First-principles data

Within DFT-r2SCAN, a (110) slab of CuCrHfS4 (space group Imma) (terminated by half a plane of Cu, with S beneath) is found to have a μ_loc (topmost Cr atoms) of 2.69 Bohr magnetons.
A (10-1) slab of VP2O7 (space group P21) (terminated by O (out of 3 O), with O, P2O, 2 O (out of 3 O) and O beneath) was studied in r2SCAN+U, where its μ_loc (topmost V atoms) equals 0.80 Bohr magnetons.
A (001) slab of CoNi3 (space group Pmmm) (terminated by half a plane of Ni, with Ni and Co beneath) was studied in DFT-r2SCAN, where its μ_loc (topmost Ni atoms) equals 0.85 Bohr magnetons and its μ_loc (topmost Co atoms) equals 2.02 Bohr magnetons.
The (01-1) surface of Co2B2O5 (space group P-1) (ending in O over Co) was studied in r2SCAN+U, where its μ_loc (topmost Co atoms) equals 2.59 Bohr magnetons.
The (101) surface of orthorhombic MnP (space group Pnma) (ending in P over P and 2 Mn) was studied in DFT-r2SCAN, where its μ_loc (topmost Mn atoms) equals 3.13 Bohr magnetons.
Within DFT-r2SCAN, a (010) slab of Mn3Al2B2 (space group Cmmm) (terminated by half a plane of Mn, with Al beneath) is found to have a μ_loc (topmost Mn atoms) of 3.87 Bohr magnetons.
A (0001) slab of ScTiO3 (space group R-3) (Sc-terminated, with 3 O beneath) was studied in r2SCAN+U, where its μ_loc (topmost Ti atoms) equals 0.52 Bohr magnetons.
A (010) slab of Fe7(PO4)6 (space group P-1) (terminated by O (out of FeO3), with FeO2 (out of FeO3) and P beneath) was studied in r2SCAN+U, where its μ_loc (topmost Fe atoms) equals 3.80 Bohr magnetons.
A (101) slab of CaFePN (space group P4/nmm) (Ca-terminated, with Fe beneath) was studied in DFT-r2SCAN, where its μ_loc (topmost Fe atoms) equals 2.09 Bohr magnetons.
Within r2SCAN+U, the (001) surface of FeTa2O6 (space group P42/mnm) (ending in half a plane of FeO2 over Ta) is found to have a μ_loc (topmost Fe atoms) of 3.20 Bohr magnetons.
Within r2SCAN+U+rVV10, the (010) surface of Tl2MnF5·H2O (space group Cmcm) (ending in 2 F over 2 Tl) is found to have a μ_loc (topmost Mn atoms) of 3.25 Bohr magnetons.
The (110) surface of MnRu (space group Pm-3m) (ending in MnRu over MnRu) was studied in DFT-r2SCAN, where its μ_loc (topmost Mn atoms) equals 3.83 Bohr magnetons.
Within DFT-r2SCAN, a (10-10) slab of La3MnFeS7 (space group P63) (S-terminated, with S and La beneath) is found to have a μ_loc (topmost Fe atoms) of 3.58 Bohr magnetons and a μ_loc (topmost Mn atoms) of 4.19 Bohr magnetons.
Within r2SCAN+rVV10, a (10-3) slab of C9H4MnN2O4 (space group P21/c) (terminated by O (out of C3ONH), with H (out of COH2), C (out of MnC2ON), CH (out of C2OH), CO (out of C2OH), MnCON (out of MnC2ON), COH (out of COH2), C3ONH, 2 C, C3NH (out of C3ONH) and COH2 beneath) is found to have a μ_loc (topmost Mn atoms) of 4.01 Bohr magnetons.
A (110) slab of Mg2CrIr5B2 (space group P4/mbm) (terminated by half a plane of Cr, with MgIr2 beneath) was studied in DFT-r2SCAN, where its μ_loc (topmost Cr atoms) equals 3.50 Bohr magnetons.
Within DFT-r2SCAN, a (10-11) slab of Fe5Ge (space group P-3m1) (terminated by half a plane of Fe, with Fe2Ge beneath) is found to have a μ_loc (topmost Fe atoms) of 2.96 Bohr magnetons.
The (110) surface of VSiO3 (space group C2/c) (ending in O over V) was studied in r2SCAN+U, where its μ_loc (topmost V atoms) equals 2.03 Bohr magnetons.
Within DFT-r2SCAN, a (011) slab of MoFe2B4 (space group Immm) (terminated by half a plane of Mo, with Fe beneath) is found to have a μ_loc (topmost Fe atoms) of 2.61 Bohr magnetons.
A (10-11) slab of LaCr6S8 (space group R-3) (terminated by half a plane of La, with S beneath) was studied in DFT-r2SCAN, where its μ_loc (topmost Cr atoms) equals 3.06 Bohr magnetons.
A (010) slab of double perovskite Y2CoRuO6 (terminated by half a plane of O, with half a plane of O and Y beneath) was studied in r2SCAN+U, where its μ_loc (topmost Co atoms) equals 2.39 Bohr magnetons and its μ_loc (topmost Ru atoms) equals 0.90 Bohr magnetons.
Within DFT-r2SCAN, a (001) slab of scottyite (BaCu2Si2O7) (terminated by 2 O, with BaO2 (out of BaSi2O2), O, 2 Si (out of BaSi2O2) and 2 Cu beneath) is found to have a μ_loc (topmost Cu atoms) of 0.62 Bohr magnetons.
The (111) surface of MnGa3 (space group P42/mnm) (ending in half a plane of Ga over Ga) was studied in DFT-r2SCAN, where its μ_loc (topmost Mn atoms) equals 3.21 Bohr magnetons.
A (10-10) slab of Ce3AlVS7 (space group P63) (S-terminated, with S and Ce beneath) was studied in DFT-r2SCAN, where its μ_loc (topmost Ce atoms) equals 1.01 Bohr magnetons and its μ_loc (topmost V atoms) equals 2.15 Bohr magnetons.
The (001) surface of Fe2AlB2 (space group Cmmm) (ending in half a plane of AlB2 over 2 Fe) was studied in DFT-r2SCAN, where its μ_loc (topmost Fe atoms) equals 1.77 Bohr magnetons.